r2SCAN meta-GGA predicts that an O vacancy with added H near the interface of amorphous Al2O3 on bixbyite In2O3(001) (7.3 Å into the bixbyite In2O3 from interface 1) (remark: one site in one model; a metastable level in HSE06; the passivant doesn't stay bonded at the defect; the same calculation in HSE06 missed its lab check) has an ε(+2/+1) − E_VBM of bixbyite In2O3 of 0.77 eV.